DFT results

Al2SeSTe (Cc) / HSE06 (remark: without LO-TO splitting) / highest optical phonon frequency at Γ 462 1/cm